First-principles data

Compound; Symmetry; Case; Method; Result; experiment
MgNbO3; Pm-3m; -; DFT-LDA; volume 12 Å^3/atom; -
Pb2ZrTiO6; I4mm; (001) plane strained biaxially by -2%; PET-OMAD-S (machine-learned potential); volume 13 Å^3/atom; -
Cu2ZnSnSSe3; Cm; (001) biaxial strain, ε∥ = +3%, ε⊥ = 0; DFT (PBEsol); "strain-induced change in total energy 16.41 meV per atom; mean biaxial stress (tension positive) 3.883 GPa"; -
ordered Si0.5Ge0.5; P-6m2; at 1.5 GPa; HSE06 hybrid DFT; calculated band gap Eg 0.7 eV; Si0.5Ge0.5 (alloy, amorphous): optical gap 1.43 eV (film, hydrogenated a-Si,Ge:H, about 50 at.% Ge, magnetron sputtered, Tauc plot)
Mg3ZnO4; Pmm2; +1.5% biaxial strain in the (010) plane; DFT (PBEsol); static εr 8; -
ordered Ta0.25Nb0.75Se2; P2/m; -; r2SCAN+D3(BJ)-ATM; near-Fermi-level density of states (DOS, window half-width ≈ 0.4 eV) 0.611 states/eV per atom; -
Sn2GeSi; Pmm2; +1.5% biaxial strain in the (100) plane, other dimensions held; r2SCAN meta-GGA; "average nearest-neighbor distance 2.583 Å; distance from germanium to the closest atom in its first coordination shell 2.508 Å; maximum distance from Ge to its first-shell neighbors 2.677 Å"; -
CrFeCoCd; F-43m; -; PET-OMat-S (machine-learned potential); bulk modulus B0 133 GPa; -
ordered SnSe0.5Te0.5; Pmn21; at the lattice parameters of Ge2SeTe; r2SCAN+rVV10; "average nearest-neighbor distance 2.805 Å; mean bond length between the Sn site and its 3 nearest neighbours 2.825 Å"; -
NbW; R-3m; -; MACE-MPA-0 (machine-learned potential); volume 18 Å^3/atom; -
Sc2ZnSn; P4/mmm; -; DFT (PBE); calculated band gap Eg 0.0 eV; -
SiO2; Ima2; -; revPBE; calculated band gap Eg 6.9 eV; SiO2 (amorphous): band gap 9.3 eV (photoconductivity)